1. SrCuP in P63/mmc: HSE06 lowest zone-centre optic mode frequency (negative when imaginary) 97.70 cm⁻¹
2. Ga2BP3 in No. 156, +2.4% uniaxial strain along [0001], other dimensions held: evGW0@r2SCAN (remark: doubtful: the k-points may have missed a band edge, or a crossing of bands) computed bandgap 1.7 eV
3. ReSi in P213: PBEsol resistivity ρ at 300 K 63 uOhm cm
4. CdZn3Mg2Se4Te2 in No. 1: r2SCAN+D3(BJ) ⟨ε_∞⟩ 5.989, long-wavelength index of refraction (isotropic average) 2.447
5. KBr2 in No. 166: r2SCAN+D3(BJ)-ATM lowest zone-centre optic mode frequency (negative when imaginary) 28.64 cm⁻¹, ⟨ε_∞⟩ 3.316, long-wavelength index of refraction (isotropic average) 1.821, optical birefringence (extraordinary minus ordinary) 0.974
6. Ti3SrBa2O9 in No. 156: MACE-MPA-0 (machine-learned potential) compression modulus 112 GPa
7. V4GaAlN2 in P-6m2: r2SCAN density 5.930 g cm⁻³, mean nearest-neighbour distance 2.168 Å, cell parameter a 2.862 Å, cell parameter along the c axis 12.97 Å, mean distance between the vanadium site and the 3 closest atoms 1.992 Å
8. GaRu2Sc3 in No. 123: r2SCAN E_f -0.7 eV atom⁻¹
9. Sc6Ca4O13 in No. 217: CAM-B3LYP computed bandgap 8.2 eV
10. Se5S3 in P1: HSE06+D3 highest Gamma-point phonon wavenumber of the calculated cell 420.3 cm⁻¹, mixing energy relative to S and Se in the C2221 structure 30.70 meV per atom
11. Ag4AlTa in No. 216: HSE06 volume 18 Å³/atom
12. Mo2TiSi2C5 in No. 160, -2% biaxial strain in the (0001) plane: PET-OMAD-S (machine-learned potential) lowest zone-centre optic mode frequency (negative when imaginary) 58.92 cm⁻¹
13. ordered Al2Te0.5S2.5 in No. 1: r2SCAN density 2.812 g cm⁻³, mean nearest-neighbour distance 2.285 Å, cell parameter a 6.406 Å, unit cell dimension b 6.620 Å, cell parameter along the c axis 6.644 Å, mean separation ⟨d⟩ between tellurium and its 2 closest neighbors 2.512 Å
14. GaLaSe2 in No. 4: PBE0 lowest zone-centre optic mode frequency (negative when imaginary) 51.00 cm⁻¹
15. LuNa2GaS4 in I-4: DD-RSH-CAM computed lowest direct band-gap energy E_dir 5.458 eV
16. CrB4 in No. 71, -0.8% uniaxial strain along [100]: MACE-MPA-0 (machine-learned potential) lowest zone-centre optic mode frequency (negative when imaginary) 371.3 cm⁻¹
17. Cd6Se2TeS3 in No. 1: GAM hole conductivity effective mass (directional harmonic mean) 0.267 m₀
18. In2AlP2As in I-4m2, +1.6% biaxial strain in the (001) plane: PBEsol (remark: without LO-TO splitting) ω_max(Γ) 384 cm⁻¹
19. CdVI4 in No. 12: rVV10 compression modulus 22 GPa
20. PdPt6Mg in No. 225: PBEsol longitudinal sound speed in the polycrystalline material 4.383 km s⁻¹, transverse sound velocity v_t of the polycrystalline aggregate 2.095 km s⁻¹, Debye temperature derived from elastic moduli 285.0 K
21. ordered RbK0.5Na0.5PtC2 in No. 8: HSE06 (remark: doubtful) hole conductivity effective mass (directional harmonic mean) 0.523 m₀
22. HgAg2SiSe3Te in No. 8, +1.5% biaxial strain in the (001) plane: r2SCAN volume 27 Å³/atom
23. AlBP2 in No. 115, +0.5% biaxial strain in the (001) plane: r2SCAN cell parameter a 3.504 Å, cell parameter along the c axis 5.195 Å, density 2.596 g cm⁻³, mean nearest-neighbour distance 2.125 Å, shortest B–neighbor distance in the first coordination shell 2.063 Å, distance from boron to the furthest atom in its first coordination sphere 2.063 Å
24. WRu3 in P4/mmm: rev-vdW-DF2 computed bandgap 0.0 eV
25. Zn4SnTe5 in No. 156: MACE-MPA-0 (machine-learned potential) (remark: without LO-TO splitting) ω_max(Γ) 178 cm⁻¹
26. Cu2GeSSe2 in No. 36: PET-OMat-S (machine-learned potential) G_VRH 26.71 GPa, Hill Young's modulus E_H 70.22 GPa, Poisson's ratio (Voigt–Reuss–Hill average) 0.315, longitudinal sound speed in the polycrystalline material 4.388 km s⁻¹, transverse sound velocity v_t of the polycrystalline aggregate 2.283 km s⁻¹, Debye temperature derived from elastic moduli 275.5 K
27. CoMo3 in Immm, +1% uniaxial strain along [001]: r2SCAN+rVV10 magnetic moment 0.5 μB per atom
28. Ba2SrSeO6 in Fm-3m: BLYP ⟨ε_∞⟩ 3.989, long-wavelength index of refraction (isotropic average) 1.997, optical birefringence (extraordinary minus ordinary) 0.000
29. ZnPtBa2 in No. 38, on the lattice of Sr2PtZn: r2SCAN resistivity ρ at 300 K 60 uOhm cm
30. ordered HgSe0.5Te0.5 in No. 122: r2SCAN E_f -0.2 eV atom⁻¹
31. In3Hg3As2PSe3 in No. 8, +3% biaxial strain in the (010) plane: r2SCAN volume 29 Å³/atom
32. PbB2SnO6 in R-3, +2% uniaxial strain along [0001]: PBEsol (remark: without LO-TO splitting) ω_max(Γ) 1215 cm⁻¹